| Compound | Case | Method | Remark | Electron-impact ionisation rate coefficient for Maxwellian electrons at kT = 2 eV [m³/s] | Electron-impact ionisation rate coefficient for Maxwellian electrons at kT = 3 eV [m³/s] | Electron-impact ionisation rate coefficient for Maxwellian electrons at kT = 5 eV [m³/s] | Electron-impact ionisation rate coefficient for Maxwellian electrons at kT = 10 eV [m³/s] |
|---|---|---|---|---|---|---|---|
| gaseous Rh(OH)3 | name: trihydroxorhodium | binary-encounter-Bethe (BEB) theory on Hartree-Fock orbitals with an ωB97M-V threshold | not checked against measurements; Hartree-Fock's electronic state may differ from DFT's | 1.5e-16 | 1.3e-15 | 9.4e-15 | 5.5e-14 |
| gaseous AlMe(SH) | name: methyl(sulfanyl)aluminium | binary-encounter-Bethe (BEB) theory on Hartree-Fock orbitals with an ωB97M-V threshold | not checked against measurements | 7.7e-16 | 4.4e-15 | 2.2e-14 | 9.2e-14 |